Simulation summary

- interstitially dissolved O at the 61.9° Σ17 asymmetric boundary between (1 -5 5) and (-7 -1 1) grain faces in bcc Mo, site ranked 26 of 60 from the most stable by a learned potential, 0.71 solute atoms per nm²: r²SCAN shortest O-Mo distance 2.08 Å, Bader charge of the O solute -1.28 e, Voronoi volume of the O solute 10.6 Å³
- cyclo-CH(SiI3)CHCHCHCH adsorption structure on NiSi(111) with Ni/Si surface termination: detailed balance with unit sticking on optB88-vdW//rev-vdW-DF2 (remark: the same calculation in rev-vdW-DF2 missed its lab check on binding energies) log10 of the desorption rate constant in s⁻¹ (200 °C) -1.8, log10 of the desorption rate constant in s⁻¹ (300 °C) 2.0, log10 of the desorption rate constant in s⁻¹ (400 °C) 4.7
- amorphous phase of In-Ga-Zn-O with 1:3:6 cation stoichiometry, O atom (neighbours Ga at 1.85 Å (which has 4 O), Ga at 1.85 Å (4 O), Zn at 2.02 Å (3 O); 3.46 Å from the defect) at an O vacancy (charge 0; the missing O was bonded to 1 Ga and 2 Zn; nearest metals Ga at 1.5 Å, Zn at 1.6 Å, Zn at 2.6 Å, Ga at 2.9 Å and Zn at 3.7 Å): LAK with a full core hole on r2SCAN geometries (remark: such values missed their lab check; a learned potential made the glass; includes a lasting rearrangement of the glass) shift of the onset of the O K-edge absorption (relative to the same atom without the defect) -0.67 eV, shift of the centroid of the O K-edge absorption (relative to the same atom without the defect) 0.19 eV
- Al(N(CH3)2)2* + Ta(CH3)3Cl2* → Al(N(CH3)2)2Cl* + Ta(CH3)3Cl* on the Al-terminated Al3Ta(110) surface: harmonic transition-state theory on rev-vdW-DF2 (remark: this method missed its lab check on barriers; an adsorbed state has a lower form, perhaps behind a barrier; the program warned about an electronic state; a lower minimum lies just before the saddle) log10 of the forward rate constant in s⁻¹ (200 °C, per site at unit coverages) 13.0, log10 of the forward rate constant in s⁻¹ (300 °C, per site at unit coverages) 13.1, log10 of the forward rate constant in s⁻¹ (400 °C, per site at unit coverages) 13.1
- CH2N4(aq) ⇌ H⁺(aq) + CHN4⁻(aq), ligand, in any protonation state: tetrazolate: PBE0-D3(BJ)/SMD//B3LYP-D4 with no outer waters and a literature proton hydration energy (remark: the same calculation in ωB97M-V/SMD missed its lab check; the method's mean absolute error on like measurements is 3.8 log units) pKa at 25 °C 8.8
- monoclinic hafnium oxide [P21/c], Au interstitial: r²SCAN (remark: this charge state isn't settled) distance from the Au atom to its nearest neighbour, O (charge -2) 2.32 Å, distance from the Au atom to its nearest neighbour, O (charge -3) 2.33 Å
- anatase TiO2/SiO2 (001) superlattice, 2 and 2 cation planes in turn, stress-free, space group P21/m, the ideal anatase cell's axes a ≤ b, single domain at 0 K and fixed strain: LDA (remark: the same calculation in r2SCAN+rVV10 missed its lab check) permittivity between fields of ±1 MV/cm (normal to the layers) 10.6, polarization induced by 1 MV/cm (normal to the layers) 0.85 μC/cm², energy density stored at 1 MV/cm (normal to the layers) 0.42 J/cm³
- bare tungsten(110), HfCl4 adsorbed on a full inhibitor layer of C6H6 (bound by C6H6 → C6H5* + ½ H2; 2.7 per nm²), 1.48 nm² cell: optB88-vdW//r2SCAN+rVV10 (remark: not checked against measurements) molecular adsorption energy (negative if bound) -0.68 eV
- adsorbed HCHO on Al/Rh-terminated RhAl(110): detailed balance with unit sticking on r2SCAN+rVV10//rev-vdW-DF2 (remark: the same calculation in rev-vdW-DF2 missed its lab check on binding energies) log10 of the desorption rate constant in s⁻¹ (200 °C) 3.2, log10 of the desorption rate constant in s⁻¹ (300 °C) 5.6, log10 of the desorption rate constant in s⁻¹ (400 °C) 7.3
- (100) face of bare copper, ordered monolayer of the carboxylic acid C13H26O2 (R-COOH → RCOO* + ½ H2, R = dodecyl), 5.26 molecules per nm², 2 per cell: BEEF-vdW on rev-vdW-DF2 geometries (remark: this kind of calculation missed its lab check; such changes were mostly too negative) change in work function on coating -0.63 eV
- one Al atom on an ideal, vacancy-free InSe ML membrane (freestanding), at the transition state for passing through: r2SCAN+rVV10 (remark: the spin state depends on the k-mesh) Hirshfeld moment of Al 0.01 μB, net spin moment 1 μB
- MFM capacitor at V = 0 (film: Pca21 Hf0.5Zr0.5O2 (001), both electrodes: W (110)), 8 cation planes thick, ordered alloy, bcc W strained to fit the film, abrupt single-domain model, polarization counted from cubic fluorite, with Ti in place of all the outermost cations at its top interface, polarized toward the top interface: PBEsol on r2SCAN+rVV10 geometries (remark: not checked against measurements) out-of-plane electric field in the film (negative if it opposes the polarization) 1.4 MV/cm
- wurtzite GaN doped with 8.33% Sc on the cation sites, (0001) film at +2% biaxial strain, one quasi-random Ga44Sc4N48 cell: r2SCAN+rVV10 (remark: this method missed its lab check) optical permittivity perpendicular to c 5.65, optical permittivity along c 5.69
- amorphous SiO2 with 4.1 Si-CH3 groups/nm², surface Si atom (bonded to 3 O, and to F of the adsorbate; 1.5 Å below the adsorbate-free surface's top heavy atom) beside reacted atomic F (bonded to the surface, from which CH3 came loose), coverage 0.69 per nm²: r2SCAN+rVV10 (remark: one small patch, and a learned potential made the glass; other products may be lower) shortest bond length Si-O 1.60 Å, longest bond length Si-O 1.65 Å, bond length Si-F (to the adsorbate) 1.58 Å
- adsorbed CH3N(CH3)CCH on Al/Ni-terminated NiAl(110): RPBE//rev-vdW-DF2 (remark: the same calculation in rev-vdW-DF2 missed its lab check) adsorption energy (negative if bound) -1.36 eV, formation energy (against CH4(g), NH3(g) and H2(g)) 5.92 eV
- gaseous BH(NH3), name: amminehydridoboron: binary-encounter-Bethe (BEB) theory on Hartree-Fock orbitals with an ωB97M-V threshold (remark: not checked against measurements; a ground state's spin is unsure) peak total electron-impact ionization cross section 6.77 Å², electron energy at the peak of the ionization cross section 58 eV
- amorphous phase of In-Ga-Zn-O with 4:1:1 cation stoichiometry, O atom (bonded to 3 In; 3.81 Å from the defect) at interstitial H (charge +1; as a hydroxyl; nearest metals In at 2.4 Å, In at 2.8 Å, In at 2.8 Å, In at 2.9 Å and Ga at 3.0 Å): HSE06 on r2SCAN geometries (remark: such values missed their lab check; a learned potential made the glass) quadrupole coupling C_Q of ¹⁷O 5.64 MHz
- H-covered Si(001)-2×1 with unrebonded SB steps, reaction AsH3(g) + H* → AsH2* + H2(g) (exchange with a surface group; the two bonds swap partners) at a surface Si atom at a step's edge, 4.73 nm² cell: RPBE//r2SCAN+rVV10 (remark: not checked against measurements) activation barrier (from the adsorbed state) 2.08 eV, transition-state energy (relative to the separated reactants) 2.24 eV, reverse barrier (from the adsorbed products) 2.14 eV, overall barrier (largest rise from any state to a later one, desorption included) 2.24 eV
- amorphous phase of In-Ga-Zn-O with 5:1:6 cation stoichiometry, Zn atom (bonded to 4 O; 3.81 Å from the defect) at interstitial H (charge -1; as H on metal; nearest metals Zn at 1.7 Å, Zn at 1.8 Å, In at 2.6 Å, In at 2.9 Å and Ga at 3.0 Å): LAK on r2SCAN geometries (remark: such values missed their lab check; a learned potential made the glass; usually not the lowest form at this charge) quadrupole coupling C_Q of ⁶⁷Zn -19.6 MHz
- amorphous Ga-Zn oxide (Ga:Zn = 2:1), O atom (bonded to 3 Ga; to 3 Ga and 1 Zn without the defect; 2.99 Å from the defect) at interstitial H (charge -1; as a hydroxyl; nearest metals Zn at 2.4 Å, Zn at 2.5 Å, Zn at 2.6 Å, Zn at 2.8 Å and Ga at 2.8 Å): HSE06 on r2SCAN geometries (remark: such values missed their lab check; a learned potential made the glass; metals trap two of the electrons, and in HSE06 such forms are almost never as stable as charge +1; includes a lasting rearrangement of the glass) quadrupole coupling C_Q of ¹⁷O 4.07 MHz
- stack of α-In2Se3-type Ga2Se3 (fourfold side down), α-In2Se3-type Ga2Se3 (fourfold side down) and α-In2Se3-type Ga2Se3 (fourfold side up) (bottom to top) in AbBcA BcCaB CbAaC stacking, sites lettered from the bottom, anions in capitals: rev-vdW-DF2 (remark: not checked against measurements; rough, as the gap is nearly or fully closed) spacing between the facing atomic planes of layers 1 and 2 (from the bottom) 3.106 Å, spacing between the facing atomic planes of layers 2 and 3 (from the bottom) 3.098 Å
- low-density amorphous structure of InGaZnO4 at 4.75 grams per cubic centimetre, O atom (bonded to 1 Ga and 2 Zn; 3.65 Å from the defect) at interstitial H (charge -1; as a hydroxyl; nearest metals Ga at 2.6 Å, In at 2.9 Å, In at 3.0 Å, Ga at 3.8 Å and Zn at 3.8 Å): HSE06 on r2SCAN geometries (remark: such values missed their lab check; a learned potential made the glass; metals trap two of the electrons, and in HSE06 such forms are almost never as stable as charge +1) quadrupole coupling C_Q of ¹⁷O 4.77 MHz
- thermal ALD of TaSi2 on Si-terminated TaSi2(10-12) from Ta(CH3)3Cl2, then Si2Cl6, then H2, doses: 10 Pa for 2 s then 100 Pa for 10 s then 100 Pa for 10 s, with 5 s purges: a mean-field microkinetic model on rev-vdW-DF2 (worse than guessing on published processes) (remark: this model missed its lab check; the model has no sink for the precursor's carbon, so any that stays limits growth; saturation is unsure, as dense layers rebuild the surface; no growth of TaSi2, with solid C favoured; that may be false, as this functional puts deposition too far uphill; not yet steady) net Si growth per cycle (200 °C) 0.00 atoms/nm², net Ta growth per cycle (200 °C) 0.0054 atoms/nm², net Si growth per cycle (300 °C) 0.042 atoms/nm², net Ta growth per cycle (300 °C) 0.021 atoms/nm²
- gaseous MgCl(OtBu), name: (tert-butoxo)chloromagnesium: ωB97M-V without VV10//ωB97X-D3(BJ) (remark: not checked against measurements) mean static electronic polarizability 13.4 Å³